Computed values

compound	symmetry	functional	refractive index at 589 nm (along c)	refractive index at 589 nm (along b)	refractive index at 589 nm (perpendicular to the bc plane)
CsVP2S7	C2	r²SCAN shifted to the HSE06 gap	2.09	2.27	2.33